With GGA-PBEsol, we obtain for tetragonal Co1 Ga5 In5 La2 (I-4m2) (+1% equibiaxial strain in (100), other strain components zero) a density of states within about 0.4 eV of the Fermi energy of 0.403 states/eV per atom.
Calculations on orthorhombic zirconium orthogermanate (Cmmm) with LDA yield a harmonic average of the effective mass of holes over crystal directions of 1.693 m_0.